At the r2SCAN level, near-interfacial V_O defect containing 2 added H atoms, a-HfO2 on a-InGa3Zn2O8 (a-HfO2 side of interface 1, d = 5.8 Å) (remark: one site in one model; a lower structure may be missing; the passivant doesn't stay bonded at the defect; not checked against measurements) shows a binding energy of 2 H atoms relative to separate interstitials 3.8 Å into amorphous HfO2 (positive if bound), Fermi level at the amorphous InGa3Zn2O8 valence-band edge of -0.58 eV, a binding energy of 2 H atoms relative to separate interstitials 3.8 Å into amorphous HfO2 (positive if bound), Fermi level in the middle of the amorphous InGa3Zn2O8 band gap of -0.58 eV and a binding energy (positive if bound) relative to 2 separate atoms of interstitial H 3.8 Å into the amorphous HfO2, Fermi level at the CBM of amorphous InGa3Zn2O8 of -0.58 eV.